First-principles data

Calculations on Li_Fe in hexagonal NaFeH3 in P63/mmc (1 in every 6 substituted) with LDA yield a DOS near EF (about ±0.4 eV) of 0.272 states/eV per atom, a spin polarization near the Fermi level of -87.72 %, a total spin moment per cell of 8.994 μB and a highest spin magnetic moment among all atomic sites of 2.954 μB.
Calculations on a neutral V vacancy in Ti2VMo5 in I4/mmm (32-atom cell) with r2SCAN+D3(BJ)-ATM yield a DOS near EF (about ±0.4 eV) of 0.946 states/eV per atom.